Simulation summary

Q: What does r²SCAN+rVV10 give for a Pca2_1 Hf0.5Zr0.5O2 (101) slab in vacuum (8 cation layers) (polar axis c, Hf and Zr in alternate planes, at +3% biaxial strain, with 1 × (OH⁻ added on the positive face and H⁺ added on the negative face) per 39 Å² cell) (remark: not checked against measurements)?
A: The ⟨d_bond⟩ in cation layer 7 from the P+ face is 2.153 Å and the ⟨d_bond⟩ in cation layer 8 from the P+ face is 2.069 Å.

Task: estimate the r²SCAN+rVV10 result for a Pca2_1 HfO2 (011) slab in vacuum (8 cation layers) (polar axis along c, under -1.5% biaxial strain, clean surfaces labeled by the as-cut polarization) (remark: not checked against measurements; the film left that phase as it relaxed, and what it became depends on the search).
Answer: ⟨d_bond⟩ in cation layer 7 from the P+ face 2.123 Å and ⟨d_bond⟩ in cation layer 8 from the P+ face 2.097 Å